DFT results

compound, symmetry, case, functional, remark, result
amorphous InGaZnO₄ with a low mass density of 5.53 g cm⁻³, -, "O atom (neighbours Ga at 1.83 Å (which has 4 O), Zn at 2.05 Å (5 O), Zn at 2.20 Å (5 O), In at 2.27 Å (6 O); 3.55 Å from the defect) at an O vacancy (charge +2; the missing O was bonded to 1 In, 2 Ga and 1 Zn; nearest metals In at 2.4 Å, Ga at 2.5 Å, Zn at 2.5 Å, Ga at 2.7 Å and Ga at 3.3 Å)", r2SCAN meta-GGA, "not checked against measurements; a learned potential made the glass; without the cell's charged background, about 0.2 eV higher per unit of positive charge; with the core hole its sign may differ", "initial-state oxygen 1s core-electron binding energy minus its mean value in the film without defects 0.19 eV; O 1s binding energy shift in the initial-state approximation, relative to the same atom without the defect 0.63 eV"
tetragonal (P42/nmc) HfO2 with uncompensated vacancies on 1.56% of the O sites, -, "stress-free, Hf32O63 cell", r2SCAN meta-GGA, the same calculation in r2SCAN+rVV10 missed its lab check, ΔE vs. Pca2_1 79.1 meV per formula unit
bare Ru(0001) surface, -, "reaction Hf(NEtMe)4 → C12H31HfN4* + H* (by C-H scission; Hf(NEtMe)4 = tetrakis(ethylmethylamido)hafnium) at a full inhibitor layer of acetylacetone (enol) (bound by Hacac → C5H7O2* + ½ H2; 2.5 per nm²), less one molecule per cell,, 1.57 nm² periodic slab model", r2SCAN+rVV10, not checked against measurements, "energy of the transition state with respect to the separated reactants -0.56 eV; energy barrier with respect to the adsorbed state 0.83 eV; transition-state energy difference between the inhibited and uninhibited surfaces (inhibited − uninhibited, each at its best site) 2.90 eV"
the gas-phase dissociative electron attachment e⁻ + ZrHF2 → ZrF2 + H⁻, -, -, B2GP-PLYP-D3(BJ)//ωB97X-D3(BJ), not checked against measurements; a ground state's spin is unsure, thermodynamic threshold (T = 0 K) 2.66 eV
reaction BCl(OH)₂(g) + e⁻ → B(OH)₂(g) + Cl⁻(g), -, -, PBE0-D3(BJ)//ωB97X-D3(BJ), not checked against measurements, thermodynamic threshold (T = 0 K) 1.63 eV
amorphous SiO2 with 4.1 OH per nm², -, "reaction O-H* + Hf(OtBu)4 → O-Hf(OtBu)3* + tBuOH (Hf(OtBu)4 = tetrakis(tert-butoxo)hafnium) at a full inhibitor layer of bis(dimethylamino)dimethylsilane (bound by SiMe2(NMe2)2 + H* → SiC4H12N* + C2H7N; 2.1 per nm²), 1.45 nm² cell, gas at 10 Pa", transition-state theory on rev-vdW-DF2//r2SCAN+rVV10, not checked against measurements; one patch of a glass that a learned potential made; the slab has a lower form; with estimated vibrations, "log10 kr (reverse reaction, kr in s⁻¹) at 250 °C 6.9; log10 of the reaction probability at 250 °C -20.3"
the gas-phase dissociation CFClI2⁻ → CFClI⁻ + I, -, -, ωB97M-V//ωB97X-D3(BJ), not checked against measurements, ΔE of dissociation at 0 K 1.18 eV
bare W(110), -, "Mo(CO)6 adsorbed on a full inhibitor layer of ethanol (bound by EtOH → C2H5O* + ½ H2; 6.7 per nm²), 1.48 nm² cell, gas at 10 Pa", transition-state theory on r2SCAN+rVV10, not checked against measurements; it binds more strongly between the inhibitors; with estimated vibrations, "lg θeq for molecular adsorption at 250 °C, with no reactions considered -9.3"
atomic I adsorbate on the Si-terminated IrSi(011) slab (axis setting b < a < c), -, -, RPBE//rev-vdW-DF2, the same calculation in rev-vdW-DF2 missed its lab check, "adsorption energy, with more negative values meaning stronger binding -2.14 eV; ΔE_form (ref. HI(g) and H₂(g)) -1.11 eV"
the reaction cyclo[CH(SiCl2)CHCHCHCH]* → cyclo[CH(SiCl)CHCHCHCH]* + Cl* on Ni/Si-terminated NiSi(010) (axes b < a < c), -, -, rev-vdW-DF2, not checked against measurements, ΔE_rxn (species adsorbed separately) -0.19 eV
the aqueous oxidation of the Si-Ge bond of SiHF2-GeH3 (a cluster model of SiGe) by H2O2, -, "3 further explicit waters, etchant at 1 mol/L, multistep oxidation", B3LYP-D4/C-PCM, this method missed its lab check; ωB97M-V's barriers for Ge and SiGe are far above those from measured etch rates, ΔG at 25 °C from the lower to the upper of the two points defining the ωB97M-V barrier 52.7 kJ mol⁻¹
Mo deposition on an Mo(110) substrate by thermal ALD with sequential exposures to MoBr₄ and then Si₂H₆, -, "doses: 10 Pa for 2 s then 100 Pa for 10 s, with 5 s purges", a mean-field microkinetic model on RPBE//rev-vdW-DF2 (worse than guessing on published processes), this model missed its lab check; self-limited growth, "net GPC (Mo, 100 °C) 7.5 atoms/nm²; net GPC (Mo, 200 °C) 12 atoms/nm²; net GPC (Mo, 300 °C) 14 atoms/nm²; net GPC (Mo, 400 °C) 14 atoms/nm²"
Ce-doped polar orthorhombic HfO₂ (Pca2₁) with Ce on 6.25% of cation sites, -, "zero pressure, single Hf₃₀Ce₂O₆₄ SQS realization, uniform (no nucleation or domain walls) switching via Pbcm with through-plane O displacement past the cations", r2SCAN+rVV10, -, "average anion displacement during polarization switching, measured against the cations 0.709 Å; Z* of an anion averaged over its travel -2.05 e"
clean C54 TiSi₂(001) surface, -, "surface Ti atom (bonded to 8 Si, and to N of the adsorbate; level with the adsorbate-free surface's top heavy atom) beside intact adsorbed pyrrole, surface coverage 0.64 nm⁻²", RPBE ΔSCF on r2SCAN+rVV10 geometries, "its lab check passed, but had no case like this; the thin slab distorts; the surface is metastable, as it has a lower form", Ti 2p3/2 relative binding energy (substrate line set to zero) 0.51 eV
Heusler Ru₂NbAl, -, cell and coordinates from the r²SCAN meta-GGA, LAK, "its Fermi surface is small, so slight doping could change this greatly; it has a gap, or nearly one, in some functional, so may be no metal", mean Fermi velocity vF 3.23 ×10⁵ m/s
Zr5NiSb3, P63/mcm, r2SCAN structure, PBEsol + Boltzmann transport with a constant mean free path, the same calculation in r2SCAN missed its lab check; the mean Hall coefficient's sign depends on the scattering that is assumed; so anisotropic that a polycrystal's value can lie far from the mean, "initial slope dρ_H/dB of the ordinary Hall resistivity for B ∥ a at 295 K (negative if electron-like) 0.628 ×10⁻¹⁰ m³/C; 295 K low-field ordinary Hall coefficient (B along c, electrons negative, holes positive) 9.36 ×10⁻¹⁰ m³/C; ordinary RH at 295 K (low-field limit, directional average, negative if electron-like) 3.54 ×10⁻¹⁰ m³/C"